Computed values

DFT-r2SCAN run on B2AsSb (R3m, no. 160) finished: elastic tensor component C33 = 294.9 GPa, elastic tensor component C44 = 97.90 GPa, ν_VRH = 0.153, empirical-model Hv = 16.14 GPa, longitudinal wave velocity of the polycrystalline aggregate = 6.766 km/s, vt (polycrystal) = 4.331 km/s
DFT-r2SCAN run on Ni7Mo (P-6m2, no. 187) finished: elastic tensor component C33 = 416.6 GPa, elastic tensor component C44 = 66.93 GPa, ν_VRH = 0.336, longitudinal wave velocity of the polycrystalline aggregate = 6.121 km/s, vt (polycrystal) = 3.041 km/s, ΘD (elastic) = 456.7 K